DFT results

compound; theory; remark; result
isolated Cu adatom on Cu(111) with 0.25 ML of W substituted into the surface layer; transition-state theory on r²SCAN+rVV10 with PBEsol's prefactor; "not checked against measurements; the added element's arrangement is assumed; only a scale, as the barrier is under 3 kT"; rate per path of hopping in the easiest direction (400 °C) 1.6e+11 s⁻¹
Co/Ir(100) (single adatom); transition-state theory on RPBE with r²SCAN+rVV10's prefactor; the same calculation in r2SCAN+rVV10 missed its lab check on barriers; "rate per path of hopping in the easiest direction (25 °C) 0.034 s⁻¹; rate per path of hopping in the easiest direction (100 °C) 24 s⁻¹; rate per path of hopping in the easiest direction (250 °C) 43000 s⁻¹; rate per path of hopping in the easiest direction (400 °C) 2.7e+06 s⁻¹"
Mo adatom on Mo(110); transition-state theory on RPBE with r²SCAN+rVV10's prefactor; the same calculation in r2SCAN+rVV10 missed its lab check on barriers; "rate per path of hopping in the easiest direction (25 °C) 680 s⁻¹; rate per path of hopping in the easiest direction (100 °C) 54000 s⁻¹; rate per path of hopping in the easiest direction (250 °C) 7.9e+06 s⁻¹; rate per path of hopping in the easiest direction (400 °C) 1.3e+08 s⁻¹"
Cl/Ti(0001) (single adatom); transition-state theory on RPBE with PBEsol's prefactor; the same calculation in r2SCAN+rVV10 missed its lab check on barriers; "rate per path of hopping in the easiest direction (25 °C) 1.8e+09 s⁻¹; rate per path of hopping in the easiest direction (100 °C) 8.1e+09 s⁻¹; rate per path of hopping in the easiest direction (250 °C) 4.6e+10 s⁻¹; rate per path of hopping in the easiest direction (400 °C) 1.2e+11 s⁻¹"
single adatom of Ag on a one-layer-thick WSe2 sheet; transition-state theory on r²SCAN+rVV10; "this method missed its lab check on barriers; only a scale, as the barrier is under 3 kT"; "rate per path of hopping in the easiest direction (25 °C) 7.5e+10 s⁻¹; rate per path of hopping in the easiest direction (100 °C) 1.2e+11 s⁻¹; rate per path of hopping in the easiest direction (250 °C) 2.2e+11 s⁻¹; rate per path of hopping in the easiest direction (400 °C) 3e+11 s⁻¹"
single Al adatom on θ-TaN(0001), with a full layer of NH in the places of the next N; transition-state theory on r²SCAN+rVV10; "this method missed its lab check on barriers; the program warned about an electronic state; the slab's magnetism may be an artefact; an idealized termination; the prefactor is assumed, and may be tenfold off"; "rate per path of hopping in the easiest direction (25 °C) 2e-05 s⁻¹; rate per path of hopping in the easiest direction (100 °C) 0.082 s⁻¹; rate per path of hopping in the easiest direction (250 °C) 1200 s⁻¹; rate per path of hopping in the easiest direction (400 °C) 250000 s⁻¹"
isolated Cu adatom on a pseudomorphic Mo monolayer on Ta(110); transition-state theory on PBEsol with r²SCAN+rVV10's prefactor; "not checked against measurements; the added element's arrangement is assumed"; "rate per path of hopping in the easiest direction (25 °C) 9.8e+06 s⁻¹; rate per path of hopping in the easiest direction (100 °C) 1.1e+08 s⁻¹; rate per path of hopping in the easiest direction (250 °C) 1.7e+09 s⁻¹; rate per path of hopping in the easiest direction (400 °C) 7.8e+09 s⁻¹"
a single Ru adatom on Pd(111); transition-state theory on PBEsol; the same calculation in r2SCAN+rVV10 missed its lab check on barriers; "rate per path of hopping in the easiest direction (25 °C) 5.4e+10 s⁻¹; rate per path of hopping in the easiest direction (100 °C) 1.2e+11 s⁻¹"
single Ru adatom on clean ZrN(100); transition-state theory on rev-vdW-DF2 with r²SCAN+rVV10's prefactor; "the same calculation in r2SCAN+rVV10 missed its lab check on barriers; the program warned about an electronic state"; "rate per path of hopping in the easiest direction (25 °C) 1.9e-08 s⁻¹; rate per path of hopping in the easiest direction (100 °C) 0.00021 s⁻¹; rate per path of hopping in the easiest direction (250 °C) 8.4 s⁻¹; rate per path of hopping in the easiest direction (400 °C) 3000 s⁻¹"
a single Zn adatom on graphene; transition-state theory on rev-vdW-DF2; "the same calculation in r2SCAN+rVV10 missed its lab check on barriers; the prefactor is assumed, and may be tenfold off; only a scale, as the barrier is under 3 kT"; "rate per path of hopping in the easiest direction (25 °C) 5.1e+12 s⁻¹; rate per path of hopping in the easiest direction (100 °C) 6.7e+12 s⁻¹; rate per path of hopping in the easiest direction (250 °C) 9.8e+12 s⁻¹; rate per path of hopping in the easiest direction (400 °C) 1.3e+13 s⁻¹"
individual Ru adatom on a one-atom-thick Al overlayer lattice-matched to its Ru(0001) substrate; transition-state theory on r²SCAN+rVV10; "not checked against measurements; the added element's arrangement is assumed"; "rate per path of hopping in the easiest direction (25 °C) 1.5e+06 s⁻¹; rate per path of hopping in the easiest direction (100 °C) 2.8e+07 s⁻¹; rate per path of hopping in the easiest direction (250 °C) 7.8e+08 s⁻¹; rate per path of hopping in the easiest direction (400 °C) 4.9e+09 s⁻¹"
single Pt atom adsorbed on Si(111) with a monolayer of H (one atop each top-layer Si atom); transition-state theory on r²SCAN+rVV10; "this method missed its lab check on barriers; it lies within the top layers, so is no ordinary adatom"; "rate per path of hopping in the easiest direction (25 °C) 0.0037 s⁻¹; rate per path of hopping in the easiest direction (100 °C) 3.2 s⁻¹; rate per path of hopping in the easiest direction (250 °C) 7300 s⁻¹; rate per path of hopping in the easiest direction (400 °C) 530000 s⁻¹"
single Zn adatom on clean TiN(100); transition-state theory on rev-vdW-DF2 with r²SCAN+rVV10's prefactor; "the same calculation in r2SCAN+rVV10 missed its lab check on barriers; the program warned about an electronic state; only a scale, as the barrier is under 3 kT"; "rate per path of hopping in the easiest direction (25 °C) 2.6e+11 s⁻¹; rate per path of hopping in the easiest direction (100 °C) 3.3e+11 s⁻¹; rate per path of hopping in the easiest direction (250 °C) 4.2e+11 s⁻¹; rate per path of hopping in the easiest direction (400 °C) 4.8e+11 s⁻¹"
a single Ti adatom on bare tetragonal W2N(001), of the β-Mo2N type; transition-state theory on rev-vdW-DF2; "the same calculation in r2SCAN+rVV10 missed its lab check on barriers; the adatom is metastable, as it's lower once it enters or rearranges the surface; the surface is metastable, as it has a lower form"; "rate per path of hopping in the easiest direction (25 °C) 0.076 s⁻¹; rate per path of hopping in the easiest direction (100 °C) 39 s⁻¹; rate per path of hopping in the easiest direction (250 °C) 48000 s⁻¹; rate per path of hopping in the easiest direction (400 °C) 2.5e+06 s⁻¹"
a single Ru adatom on bare GaN(10-10); transition-state theory on rev-vdW-DF2 with r²SCAN+rVV10's prefactor; the same calculation in r2SCAN+rVV10 missed its lab check on barriers; "rate per path of hopping in the easiest direction (25 °C) 3.9e+07 s⁻¹; rate per path of hopping in the easiest direction (100 °C) 3.4e+08 s⁻¹; rate per path of hopping in the easiest direction (250 °C) 3.9e+09 s⁻¹; rate per path of hopping in the easiest direction (400 °C) 1.5e+10 s⁻¹"
isolated Cu adatom on a pseudomorphic Au monolayer on W(110); transition-state theory on r²SCAN+rVV10; "not checked against measurements; the added element's arrangement is assumed"; "rate per path of hopping in the easiest direction (25 °C) 2.8e+06 s⁻¹; rate per path of hopping in the easiest direction (100 °C) 4.3e+07 s⁻¹; rate per path of hopping in the easiest direction (250 °C) 9.5e+08 s⁻¹; rate per path of hopping in the easiest direction (400 °C) 5.3e+09 s⁻¹"